| crystal | symmetry | case | functional | remark | result |
|---|---|---|---|---|---|
| (001) face of bare monoclinic ZrO2 | - | ordered monolayer of the amine C4H11N (R-NH2 → RNH2*, R = butyl), 2-molecule cell, 2.48 molecules/nm² | rev-vdW-DF2 | not checked against measurements; the surface may rebuild to a lower form; includes a rearrangement of the surface | reaction energy per molecule (from the uncoated surface and the gas, negative if favourable) -1.86 eV; reaction energy per area (from the uncoated surface and the gas, negative if favourable) -4.6 eV/nm² |
| reaction cyclo[CH2CH2CHCHCH]* → CpH* + H* on Si-terminated ZrSi2(021) (axes c < a < b) | - | - | rev-vdW-DF2 | not checked against measurements | reaction energy (each species adsorbed separately) -0.13 eV |
| reaction Ru(dmbd)(CO)3* → Ru(CH3C(CH2)C(CH2)CH2)(CO)3* + H* on Al-terminated RuAl(100) precovered with 16.1 H per nm² | - | 1.61 nm² cell, dmbd: 2,3-dimethylbutadiene | rev-vdW-DF2 | this method missed its lab check on clean surfaces' barriers | activation barrier from the adsorbed reactant 0.81 eV; energy of the transition state relative to the gas-phase reactant -1.57 eV; energy of the transition state less that on the clean surface, both relative to the gas -1.06 eV |
| reaction 4 Ti(CH3)Cl3(g) + NH3(g) → TiN(s) + 3 TiCl4(g) + CH3(g) + 3 CH4(g) | - | - | rev-vdW-DF2 | this method missed its lab check, putting depositions too far uphill | electronic reaction energy -3.19 eV; reaction free energy with each gas at 1 bar (200 °C) -3.90 eV; reaction free energy with each gas at 1 bar (300 °C) -4.03 eV; reaction free energy with each gas at 1 bar (400 °C) -4.15 eV |
| hexagonal GaN | - | Zn_Ga-Cd_Ga pair, minimum-energy configuration at every charge state | r2SCAN meta-GGA | the pair may not be bound; not checked against measurements | relaxation volume (charge -2, Fermi level at the valence band top) 10.7 Å³; relaxation volume (charge -2, Fermi level at the conduction band bottom) -0.7 Å³; slope of the formation energy with tensile biaxial strain in the (001) plane (charge -2, Fermi level at the valence band top) -152 meV/%; slope of the formation energy with tensile strain under uniaxial stress along [100] (charge -2, Fermi level at the valence band top, minimum over orientations) -52 meV/%; slope of the formation energy with tensile strain under uniaxial stress along [100] (charge -2, Fermi level at the valence band top, maximum over orientations) -49 meV/% |
| gas-phase dissociative ionization e⁻ + GaMe3(py) → GaMe3 + pyridine⁺ + 2 e⁻ | - | py: pyridine | ωB97M-V//ωB97X-D3(BJ) | not checked against measurements | thermochemical threshold energy at 0 K 9.89 eV |
| individual Ta adatom at the Rh(111) B-step with triangular microfacets | - | - | DFT (PBEsol) | the adatom is metastable, as it's lower once it enters or rearranges the surface | distance to the nearest Rh atom (at the step's foot) 2.43 Å; Bader charge (at the step's foot) 1.16 e; magnitude of its Hirshfeld spin moment (at the step's foot) 0.00 μB |
| pristine (001) facet of m-HfO2 | - | C atom (bonded to 3 C, and to Hf of the surface) of intact adsorbed Ru(EtCp)2, surface concentration Γ = 0.95 nm⁻² | r²SCAN ΔSCF on r²SCAN+rVV10 geometries | not checked against measurements; the surface is metastable, as it has a lower form; partly dissociated, with a bond stretched by over 18%; a bond of the surface opens; less sure, as electrons probably drifted into a level that the hole pulls down | core-level C 1s binding-energy shift (relative to C bonded to 3 C and Ru in gaseous Ru(EtCp)2) -0.11 eV; final-state (screening) part of the C 1s shift (relative to C bonded to 3 C and Ru in gaseous Ru(EtCp)2) -1.25 eV |
| Si(100)(2×1) with two H atoms per dimer (one on each Si) | - | etch step (*Si)2(*SiH)Si• + SF4(g) → (*Si)2(*SiH)SiF + SF3(g) (the dangling bond taking F from SF4), 1.18 nm² slab model | HSE06-D3(BJ)//r²SCAN+rVV10 | not checked against measurements | adsorption energy before reaction (negative if bound) -0.47 eV |
| B substituting for the Ge atom at a dangling-bond site (three Ge back bonds) near the GeO2/Ge(001) interface | - | z = 0.8 Å into Ge, with z = 0 at interface 1 | TASK | one site in one model; shallow levels aren't counted | stable charge with the Fermi level at the VBM of Ge 0.00 e; stable charge with the Fermi level at the CBM of Ge -1 e |
| interstitially incorporated W in amorphous Si3N4 | - | charge state +1, ground-state site in each structural model, averaged over models | r2SCAN meta-GGA | a learned potential made the glass; the guest binds to a flaw of the glass in some cells | Bader charge of W 1.16 e; net spin moment 1 μB |
| Al(C2H5)3 adsorbate on the IrAl(110) slab with mixed Al–Ir termination and a pre-existing adlayer of 2.9 PF3 units per nm² | - | lateral cell area: 1.02 nm² | optB88-vdW//rev-vdW-DF2 | the same calculation in rev-vdW-DF2 missed its lab check on clean surfaces; a bond is so stretched that an adsorbate may be little more than its pieces; an adsorbed state may be short-lived; it may split as it lands | adsorption energy (negative if bound) -1.38 eV; change in adsorption energy from the clean surface (positive if weaker) 0.67 eV |
| the reaction 11/3 AlH3(N(CH3)3)(g) + 1/2 [NiCl2]2(g) → NiAl3(s) + 2/3 AlCl3(g) + 11/3 N(CH3)3(g) + 11/2 H2(g) | - | - | r²SCAN+rVV10//rev-vdW-DF2 | this method missed its lab check, putting depositions too far uphill | electronic reaction energy -4.10 eV; reaction free energy with each gas at 1 bar (200 °C) -7.33 eV; reaction free energy with each gas at 1 bar (300 °C) -7.96 eV; reaction free energy with each gas at 1 bar (400 °C) -8.59 eV |
| outward diffusion of C at the Si/Ti-terminated C54-TiSi2(131) surface | - | axes a < b < c, 1.4 C atoms/nm², from its most stable site 2.15 to 4.3 Å deep to that up to 2.15 Å deep | BEEF-vdW + harmonic transition-state theory on rescaled rev-vdW-DF2 geometries and vibrations | not checked against measurements | log10 of the rate constant in s⁻¹ (200 °C) 6.8; log10 of the rate constant in s⁻¹ (300 °C) 7.9; log10 of the rate constant in s⁻¹ (400 °C) 8.7 |
| clean Ag(111) surface | - | C atom (in C2H5; bonded to 2 H and C, and to Ag of the surface) of the adsorbed product of the step ZnEt2 → ZnEt* + Et*, surface concentration Γ = 0.87 nm⁻² | r²SCAN ΔSCF on r²SCAN+rVV10 geometries | its lab check passed, but had no case like this; the product may have lower forms | core-level C 1s binding energy (from the Fermi level, calibrated to one measured line) 282.71 eV |
| amorphous 1:4:1 indium-gallium-zinc oxide | - | Ga atom (neighbours O at 1.81, 1.81 and 1.84 Å; H at 1.57 Å; nearest metal Ga at 3.01 Å; 1.57 Å from the defect) at interstitial H (charge -1; as H on metal; nearest metals Ga at 1.6 Å, Ga at 1.8 Å, Zn at 2.8 Å, Ga at 3.1 Å and In at 3.2 Å) | LAK on r²SCAN geometries | such values missed their lab check; a learned potential made the glass; usually not the lowest form at this charge; the sign means little, as η is near 1 | quadrupole coupling C_Q of ⁷¹Ga -5.7 MHz; field-gradient asymmetry η 0.98 |
| HCOOH* → HCO* + OH* on CO/Mo(110) (CO precoverage = 10.7 nm⁻²) | - | lateral cell area: 1.12 nm² | RPBE//rev-vdW-DF2 | the barrier may be too high, as the path starts above the reactants' lowest state | reverse activation barrier from the separately adsorbed products 1.51 eV; energy of the transition state less that on the clean surface, both relative to the gas 2.42 eV |
| gallium zinc oxide (amorphous, 5 Ga per 1 Zn) | - | O atom (bonded to 1 Ga and 2 Zn at 1.83 to 1.94 Å), no defects, quench #5 | HSE06 on r²SCAN geometries | such values missed their lab check; a learned potential made the glass | quadrupole coupling C_Q of ¹⁷O 4.71 MHz |
| indium gallium oxide (amorphous, 3 In per 1 Ga) | - | O atom (bonded to 3 In and 1 Ga; 3.91 Å from the defect) at interstitial H (charge -1; as H on metal; nearest metals In at 1.7 Å, In at 2.0 Å, In at 3.0 Å, In at 3.3 Å and In at 3.4 Å) | HSE06 on r²SCAN geometries | such values missed their lab check; a learned potential made the glass; usually not the lowest form at this charge | quadrupole coupling C_Q of ¹⁷O -2.51 MHz |
| TiRu | Pm-3m | Ga diffusion by exchange with a vacancy, substitutional on the Ti site, paired with a Ti vacancy, chemical potentials limited by the elemental phases or spontaneous vacancy formation, competing compounds neglected | RPBE on r²SCAN geometries | the same calculation in r2SCAN missed its lab check; an upper bound; diffusion in real samples may be far faster | activation energy of diffusion with equilibrium vacancies (Ru-rich) 4.53 eV; activation energy of diffusion with equilibrium vacancies (Ti-rich) 6.01 eV |
| fluorite CaF2 | - | V_Ca-La_Ca pair, charge -1, atom: F with 1 La at 2.30 Å and 2 Ca at 2.30 Å, 2.3 Å from the defect | PBEsol ΔSCF on r²SCAN geometries | such values missed their lab check, which had only other elements | core-level F 1s binding-energy shift (relative to the perfect crystal) -0.44 eV |
| amorphous 1:1:4 indium-gallium-zinc oxide | - | O atom (bonded to 4 Zn; 2.79 Å from the defect) at an O vacancy with one H 2.1 Å away (charge -1; as H on metal; the missing O was bonded to 1 Ga and 2 Zn; the metals nearest to the vacant site are Ga at 1.5 Å, Zn at 1.6 Å, Zn at 1.9 Å, Ga at 3.3 Å and Zn at 3.4 Å) | r2SCAN meta-GGA | such values missed their lab check; a learned potential made the glass; it may ionize in a larger cell; metals trap two of the electrons, and in HSE06 such forms are almost never as stable as charge +1 | quadrupole coupling C_Q of ¹⁷O 2.54 MHz; field-gradient asymmetry η 0.85 |
| theta-Al2O3 | C2/m | H_i-N_O pair, minimum-energy configuration at every charge state | DD-r²SCAN | the pair may not be bound; not checked against measurements | lowest principal value of the elastic dipole (positive if it expands the crystal) (charge -2, Fermi level at the valence band top) 9.6 eV; middle principal value of the elastic dipole (positive if it expands the crystal) (charge -2, Fermi level at the valence band top) 11.1 eV; highest principal value of the elastic dipole (positive if it expands the crystal) (charge -2, Fermi level at the valence band top) 19.2 eV |
| bare bixbyite In2O3(111) | - | etch step *InBr + HBr(g) → *InBr-Br + H (on 1 O), where Br is shared with In (HBr splitting its H-Br bond; once the site has reacted with 1 HBr), 1.78 nm² cell | HSE06-D3(BJ)//r²SCAN+rVV10 | not checked against measurements; other bonds change too; the product isn't quite the equation's | reaction energy (from the separated reactants to the product) -2.40 eV |
| reaction Ta(HN(CH3)2)(N(CH3)2)4(NH2)* → Ta(N(CH3)2)4(NH2)* + HN(CH3)2* on N-terminated ε-TaN(10-11) | - | - | harmonic transition-state theory on optB88-vdW//rev-vdW-DF2 | the same calculation in rev-vdW-DF2 missed its lab check on barriers | log10 of the forward rate constant in s⁻¹ (200 °C) 10.6; log10 of the forward rate constant in s⁻¹ (300 °C) 11.1; log10 of the forward rate constant in s⁻¹ (400 °C) 11.5; log10 of the backward rate constant in s⁻¹ (300 °C, per site at unit coverages) -11.1 |
| the reaction CCHCHCC* → CHCC* + CHC* on Si-terminated Mo5Si3(110) | - | - | harmonic transition-state theory on rev-vdW-DF2 | this method missed its lab check on barriers | log10 of the forward rate constant in s⁻¹ (200 °C) -5.6; log10 of the forward rate constant in s⁻¹ (300 °C) -2.3; log10 of the forward rate constant in s⁻¹ (400 °C) 0.0; log10 of the backward rate constant in s⁻¹ (300 °C, per site at unit coverages) 2.2 |
| indium gallium oxide (amorphous, 1 In per 5 Ga) | - | O atom (bonded to 1 In and 2 Ga; 3.37 Å from the defect) at an O vacancy (charge +2; the missing O was bonded to 3 Ga; nearest metals Ga at 2.2 Å, Ga at 2.3 Å, Ga at 2.3 Å, Ga at 3.4 Å and In at 3.4 Å) | r2SCAN meta-GGA | such values missed their lab check; a learned potential made the glass; the sign means little, as η is near 1 | quadrupole coupling C_Q of ¹⁷O -5.51 MHz; field-gradient asymmetry η 0.91 |
| Sn substituting for Ni at the Σ3 (111)[1-10] symmetric tilt grain boundary in CsCl-type NiAl | - | substituting for Ni 1.2 Å from the boundary plane, one solute atom per 0.57 nm² | r2SCAN meta-GGA | not checked against measurements | segregation energy from a substitutional site in bulk NiAl (negative if bound) -1.37 eV |
| perovskite CaTiO3 with 1 Cd for Ca in 8 formula units | - | stress-free, space group Pm | r²SCAN+rVV10 | not checked against measurements | share of O in the valence band edge 0.94; share of Ti in the conduction band edge 0.93; share of O in the conduction band edge 0.05 |
| reaction SiH3CH3* → SiH2CH3* + H* on Ru/Si-terminated CsCl-type RuSi(110) precovered with 13.4 O per nm² | - | lateral cell area: 0.97 nm² | harmonic transition-state theory on rev-vdW-DF2 | this method missed its lab check on clean surfaces' barriers; the surface itself rearranges; the layer rearranges into a lower form than its reference; it may split as it lands; the layer has a lower arrangement that the search missed; counts from the reactant's rearranged layer; the top may be too high, as its layer is in a higher form than the reactant's; may include a further rebuilding of the surface; the barrier may be too low, as DFT didn't follow the whole path | log10 of the forward rate constant in s⁻¹ (200 °C) -4.1; log10 of the forward rate constant in s⁻¹ (300 °C) -1.5; log10 of the forward rate constant in s⁻¹ (400 °C) 0.3 |
| a Si dangling bond (backed by three C) near the interface of nitrided SiO2 on the polar faces of 4H-SiC | - | 0.7 Å into the 4H-SiC from interface 1, the Si face, (0001), of 4H-SiC against nitrided SiO2, total charge 0, reaction: Si-H + HCl → Si-Cl + H2 | HSE06 hybrid DFT | one path at one site in one model; the products have a lower arrangement; not checked against measurements | reverse barrier 1.26 eV; reaction energy (final less initial state) -0.10 eV |
| low-cristobalite SiO2(101) carrying 4.9 single (Q³) SiOH groups per 100 Å² | - | reaction O-GaMe2* + MeNH2 → O-GaMe(NHMe)* + CH4 (co-reactant's ligand exchange; following O-H* + GaMe3 → O-GaMe2* + CH4; the grafted Ga is bonded to one O and one OH of the surface), lateral cell size 1.63 nm² | transition-state theory on HSE06-D3(BJ)//r²SCAN+rVV10 | r2SCAN+rVV10 missed its lab check on barriers | log10 of the rate constant of crossing the barrier in s⁻¹ (from the adsorbed state, 100 °C) -4.5; log10 of the rate constant of crossing the barrier in s⁻¹ (from the adsorbed state, 200 °C) -1.0; log10 of the rate constant of crossing the barrier in s⁻¹ (from the adsorbed state, 300 °C) 1.3; log10 of the rate constant of crossing the barrier in s⁻¹ (from the adsorbed state, 400 °C) 2.9 |